Computed values

Q: What does PBEsol+D3(BJ) give for Ga2SiS (No. 122) (remark: doubtful: it includes the strain energy of another functional's geometry)?
A: The formation energy is -0.28 eV/atom.

Q: What does r²SCAN+rVV10 give for MnPd2O6 (No. 162)?
A: The formation energy is -0.97 eV/atom.

Q: What does PET-OMat-S+D3(BJ) (machine-learned potential) give for Ca2AlGeP (No. 11)?
A: The formation energy is -0.79 eV/atom.

Task: estimate the SCAN result for La3Rh9B2Ge (No. 164) (remark: doubtful: it includes the strain energy of another functional's geometry).
Answer: formation energy -0.70 eV/atom

Q: What does MACE-MPA-0 (machine-learned potential) give for TaNb3Ir5 (No. 44)?
A: The formation energy is -0.50 eV/atom.

Q: What does MACE-MPA-0 (machine-learned potential) give for Ru5Co3Ge2Si6 (P4mm)?
A: The formation energy is -0.44 eV/atom.

Task: estimate the r²SCAN+SOC result for Ta2Pd4Au3 (C2/m) (remark: doubtful: it includes the strain energy of another functional's geometry).
Answer: formation energy -0.36 eV/atom

Q: What does HSE06 hybrid DFT give for RuRh2NiAl4 (No. 99) (remark: doubtful: it includes the strain energy of another functional's geometry)?
A: The formation energy is -1.11 eV/atom.